crystal	space group	case	functional	remark	mean electron effective mass [m_e]
YScTa$_2$O$_8$	P2, monoclinic	-0.8% uniaxial strain along [010]	GGA-PBEsol	doubtful	1.79